DFT results

Task: estimate the PBEsol result for the (110) surface of B2 YbIr (9.3 Å thick layer).
Answer: γ_surf 1.53 J m-2

Task: estimate the r²SCAN result for the (11-20) surface of Cu2HfP2 (P-3m1) (9.4 Å film).
Answer: γ_surf 1.29 J m-2

Task: estimate the HSEsol result for the (10-10) surface of Pd2Bi (P-62m) (13.3 Å film) (remark: doubtful: it includes the strain energy of another functional's geometry).
Answer: γ_surf 1.00 J m-2

Task: estimate the HSE06 result for a neutral Ti antisite on the W site in K2TiWN4 (I-4, #82) (40-atom supercell, referenced to the pure elements) (remark: doubtful: it includes the strain energy of another functional's geometry).
Answer: formation enthalpy 2.31 eV

Q: What does HSE06 give for the neutral Sb vacancy in YPb2SbO6 (C2/m, #12) (40-atom supercell, referenced to the pure elements) (remark: doubtful: it includes the strain energy of another functional's geometry)?
A: The formation enthalpy is 11.30 eV.

Task: estimate the r²SCAN result for ScMo2Al4 (I4/mmm, #139).
Answer: lattice parameter along the a axis 6.606 Å and unit cell dimension c 5.293 Å

Q: What does optB88-vdW give for a neutral Se interstitial in Cd4HgZnSe6 (P3m1, #156) (48-atom supercell, referenced to the pure elements) (remark: doubtful: it includes the strain energy of another functional's geometry)?
A: The formation enthalpy is 1.27 eV.

Q: What does PBEsol give for the (010) surface of Ca2CrNbO6 (P21/c, #14) (5.5 Å thick layer) (remark: not the ground state)?
A: The magnetic moment is 0.30 Bohr magnetons per atom.

Q: What does HSE06 give for the (100) surface of CuGaAl (P4/nmm, #129) (16.3 Å thick layer)?
A: The work function φ is 4.50 eV.

Task: estimate the r²SCAN result for the (110) surface of MoNi2Zn (P4/mmm, #123) (11.1 Å thick layer).
Answer: γ_surf 2.38 J m-2

Q: What does vdW-DF-C09 give for the neutral S vacancy (site 1 of 2) in SnSSe (R3m, #160) (cell size N_atoms = 24)?
A: The total spin magnetic moment of the cell is 0.000 Bohr magnetons and the largest on-site spin moment is 0.000 Bohr magnetons.

Experiment gives undoped Cu2ZnSiS4 (orthorhombic, wurtzite-derived, Pmn21) a band gap of 3.04 eV.
Q: What does HSE06 give for Au substituting for Zn in Cu2ZnSiS4 (Pc) (1 in 4)?
A: The calculated largest energy gap near the Fermi level is 2.711 eV and the calculated energy separation between the highest filled and lowest empty states is 0.000 eV.

Task: estimate the PBEsol result for a neutral Pt antisite on the Al site (5-fold site) in BaPtAl6 (P4/mmm, #123) (cell size N_atoms = 32).
Answer: density of electronic states g(E) within roughly 0.4 eV on either side of the Fermi level 0.355 states/eV per atom

Task: estimate the PBEsol result for the (11-20) surface of BaSbAsO6 (P312, #149) (7.7 Å thick layer).
Answer: electron affinity (EA) 4.57 eV

Task: estimate the HSE06 result for a neutral Sb antisite on the P site (site 4 of 4) in In7P4Sb3 (P1, #1) (cell size N_atoms = 28).
Answer: calculated largest energy gap near the Fermi level 0.533 eV and calculated energy separation between the highest filled and lowest empty states 0.533 eV

Q: What does r²SCAN give for the (001) surface of V2Pd5 (C2/c, #15) (10.5 Å thick layer)?
A: The γ_surf is 1.86 J m-2.

Task: estimate the PET-OMAD-S (machine-learned potential) result for the (11-20) surface of Cd2Zn3STe4 (R3m) (8.6 Å film).
Answer: γ_surf 0.18 J m-2

Task: estimate the HSE06 result for the neutral Hf vacancy in a sheet of Hf2TiTe6 (27-atom supercell, referenced to the pure elements) (remark: doubtful: it includes the strain energy of another functional's geometry).
Answer: formation enthalpy 5.51 eV

Task: estimate the r²SCAN result for a Cd-for-Ga substitution in YPdGa2 (Cmcm, #63) (1-in-16 replacement).
Answer: ΔE_sub 0.82 eV

Q: What does SevenNet-l3i5 (machine-learned potential) give for an As-for-S substitution in Mg2Zn2STe3 (Pm, #6) (1-in-4 replacement)?
A: The ΔE_sub is 1.52 eV.

Q: What does r²SCAN give for Ti2TaNbAl10Hg2 (Pmm2, #25) (closely spaced impurity pair)?
A: The shortest Hg···Hg pair distance d_min is 3.328 Å.

Q: What does r²SCAN give for the (101) surface of Ag4Sn (I4/m, #87) (3.5 Å thick layer)?
A: The density of electronic states g(E) within roughly 0.2 eV on either side of the Fermi level is 0.355 states/eV per atom.

Q: What does TM give for the (110) surface of MnRhNiAl (F-43m, #216) (6.2 Å thick layer)?
A: The density of electronic states g(E) within roughly 0.2 eV on either side of the Fermi level is 0.681 states/eV per atom, the DOS spin polarization near EF is -16.29 % and the largest on-site spin moment is 3.837 Bohr magnetons.

Q: What does MS1 give for MgScPd5Pt (I212121, #24) (remark: doubtful: it includes the strain energy of another functional's geometry)?
A: The ΔE_mix vs. P4/mmm MgScPd6 and P4/mmm MgScPt6 is -2.065 meV atom⁻¹.